DFT results

According to r2SCAN+rVV10 shifted to the HSE06 gap, Gd2SnAt2 (P-3m1) has a refractive index n (λ → ∞) of 3.75, a high-frequency relative permittivity of 14.1, a refractive index n (λ = 589 nm) of 2.53, an optical birefringence (λ → ∞) of 1.060, a Δn at 589 nm of 1.388 and a direct absorption onset at α = 1 μm⁻¹ of 0.68 eV.

At the r2SCAN+U level, AgCu2F8Sn (C2/m) shows a ρλ along the worst axis of 188 ×10⁻¹⁶ Ω m² and a transport spin polarization P_t of -100 %.

According to r2SCAN, AgCaMgSr (F-43m) has an unscreened Drude ħω_p of 5.08 eV, a ħω of the lowest plasmon of 9.48 eV, a plasmonic quality factor −ε_1/ε_2 at 633 nm of 0.44, a solar energy absorption of an opaque layer of 32 %, a visible light transmittance of a 10 nm film of 47 % and an avg. Im ε_inter for λ from 800 to 2500 nm of 8.0.

At the r2SCAN level, Co2InTi (Fm-3m) shows an unscreened Drude ħω_p of 3.63 eV, a ħω of the lowest plasmon of 14.29 eV, a solar energy absorption of an opaque layer of 48 %, a visible light transmittance of a 10 nm film of 19 % and an avg. Im ε_inter for λ from 800 to 2500 nm of 17.

At the r2SCAN level, Sb2O2Se (I4/mmm) shows an energy above hull (E_hull) of 160 meV atom⁻¹, an energy of cohesion of 3.53 eV per atom, a density ρ of 6.94 g/cm3 and a SOC-corrected formation energy of -0.855 eV per atom.

At the r2SCAN level, TiFeGa5 (P4/mmm) shows a ⟨q_Bader⟩(Ti) of 1.22 e, a ⟨q_Bader⟩(Fe) of -0.24 e and a ⟨q_Bader⟩(Ga) of -0.20 e.

At the r2SCAN+rVV10 level, Sr2Ag4SnBi3 (P-4m2) shows a 450 nm reflectance of 43 %, a 550 nm reflectance of 41 %, a 633 nm reflectance of 42 % and a 650 nm reflectance of 43 %.

At the r2SCAN level, LiMoS2 (P-1) shows a bulk-to-shear modulus ratio of 1.53, a speed of sound (longitudinal) of 6.00 km s⁻¹, a v_t of 3.55 km s⁻¹, an average sound velocity of 3.93 km s⁻¹, a Debye characteristic temperature of 470 K and an amorphous limit of the lattice thermal conductivity of 1.2 W/m-K.

Experimentally, BaGeO3 (hexagonal) has a refractive index of 1.726 (at 589 nm, greatest principal value). At the r2SCAN shifted to the HSE06 gap level, BaGeO3 (barium germanate) (P-62m) shows an ordinary index n_o at 589 nm (E ⊥ c) of 1.72 and a refractive index n_c at 589 nm of 1.78.

At the r2SCAN level, Ca2Ir3PdGe4 (P-4m2) shows a ⟨q_Bader⟩(Ca) of 1.45 e, a ⟨q_Bader⟩(Ir) of -1.19 e, a ⟨q_Bader⟩(Pd) of -0.47 e and a ⟨q_Bader⟩(Ge) of 0.29 e.

According to r2SCAN+U, CrLa2LiO6 (P-1) has a magnetic moment of 0.10 μB/atom.

At the r2SCAN+rVV10 level, PtBi2 (Pnnm) shows an imaginary part of the interband dielectric function at 3 eV of 15 and an imaginary part of the interband dielectric function at 5 eV of 6.6.

At the r2SCAN level, Ca2LaZn2 (P4/mbm) shows a La 5d electron count per atom (filled states) of 3.2, an occupied La 5d band centre relative to E_F of -1.22 eV, a La 4f electron count per atom (filled states) of 0.1, an occupied La 4f band centre relative to E_F of -0.77 eV, a Zn 3d electron count per atom (filled states) of 10 and an occupied Zn 3d band centre relative to E_F of -7.36 eV.

At the r2SCAN level, Ti2MnFe (Fm-3m) shows a colour parameter L* of 74, an a* of -1, a color parameter b* of 4 and a metric chroma C*_ab of 4.

At the r2SCAN level, BiCoSe2 (R-3m) shows a Bi 6s projected DOS at the Fermi level (states/eV per Bi atom) of 0.029, a Bi 6p projected DOS at the Fermi level (states/eV per Bi atom) of 0.39, a Co 3d projected DOS at the Fermi level (states/eV per Co atom) of 0.070 and a Se 4p projected DOS at the Fermi level (states/eV per Se atom) of 0.061.

At the r2SCAN+rVV10 level, BaBeCl4 (P21/m) shows an E_form of -2.36 eV per atom.